Calculated properties

crystal & space group & case & functional & minimum optical phonon frequency ω$_{min}$ at the Γ point (imaginary modes negative) [cm⁻¹] \\
\hline
Nb$_{4}$Zn$_{3}$Ga$_{6}$Si$_{3}$ & Pmm2 & - & PET-OMat-S (machine-learned potential) & 78.02 \\
LaYbAl$_{2}$O$_{6}$ & P$\bar{3}$m1 & - & MACE-MPA-0 (machine-learned potential) & 65.02 \\
CdHg$_{2}$Zn$_{2}$Te$_{5}$ & Imm2 & - & Stillinger-Weber (force field) & 33.39 \\
ordered Mg$_{0.5}$Zn$_{0.5}$O & P3m1 & +2% (11$\bar{2}$0) biaxial strain & MACE-MPA-0 (machine-learned potential) & 124.4 \\
ordered Ge$_{0.125}$Si$_{0.875}$ & Amm2 & uniaxially strained by +1% along [001], zero transverse strain & GFN1-xTB (tight binding) & 78.25 \\
InTe (indium monotelluride) & P6$_{3}$/mmc & - & PBE+D3(BJ) & 17.11 \\
Sn3Ge3As8 & R3 & -3% uniaxial strain along [0001], other dimensions held & PBE & 31.85 \\
ScRh$_{3}$C & Pm$\bar{3}$m & - & SevenNet-l3i5 (machine-learned potential) & 100.5 \\
Sr2IrSnO6 & P4/mmm & - & SevenNet-0 (machine-learned potential) & -77.15 \\
SnO (tin monoxide) & Pmn2$_{1}$ & -2% (010) biaxial strain & rVV10 & 93.35 \\
HfGeO$_{4}$ (hafnium germanate) & P2$_{1}$2$_{1}$2 & - & PBEsol & 102.8 \\
ordered Cd$_{0.5}$Zn$_{0.5}$S & R3m & -1% (10$\bar{1}$0) biaxial strain & PET-OMat-S (machine-learned potential) & 52.69 \\